Simulation summary

| Crystal | measured | Functional | Remark | Result |
|---|---|---|---|---|
| chalcopyrite BeGeN2 | - | r2SCAN | - | V/N 9.2 Å³/atom |
| Au (100)/cubic CdSe (100) stack, fit 3 | Au on CdSe: Schottky barrier for electrons = 0.49 eV (300 K) | r2SCAN+rVV10 with HSE06 band edges | this method failed a lab check: a barrier's change between two metals on one substrate | Schottky barrier height for electrons 0.360 eV; Schottky barrier height for holes 1.03 eV |
| In0.1875Ga0.8125As0.5625P0.4375/In0.125Al0.875As0.0625P0.9375 heterojunction, pseudomorphic on GaAs(001) | - | HSE06+SOC | - | electron barrier from In0.1875Ga0.8125As0.5625P0.4375 into In0.125Al0.875As0.0625P0.9375 -0.249 eV; hole barrier from In0.1875Ga0.8125As0.5625P0.4375 into In0.125Al0.875As0.0625P0.9375 0.674 eV; calculated band gap of In0.1875Ga0.8125As0.5625P0.4375 1.52 eV; calculated band gap of In0.125Al0.875As0.0625P0.9375 1.95 eV |
| WN (10-12)/SrTiO3 (100) interface | - | r2SCAN+rVV10 | - | shortest nearest-neighbor distance across the interface 1.95 Å; interfacial dipole energy 0.347 eV |
| Pm (0001)/AlN (10-10) interface | - | r2SCAN+rVV10 | this method failed a lab check: work of separation | work of interfacial separation 2.50 J/m2 |
| MgSiN2 (010)/InGaN2 (010) [wurtzite (10-10)] interface | - | r2SCAN+rVV10 | - | work of interfacial separation 1.98 J/m2; shortest nearest-neighbor distance across the interface 1.82 Å; interfacial dipole energy -0.249 eV |
| YF3 (111)–Re (0001) interface | - | r2SCAN+rVV10 with HSE06 band edges | - | Schottky barrier height for electrons 4.06 eV |
| SiGe (110) with a SrMoO4 (001) overlayer | - | r2SCAN+rVV10 with HSE06 band edges | - | hole barrier from SrMoO4 into SiGe -4.13 eV; electron barrier from SiGe into SrMoO4 0.0449 eV |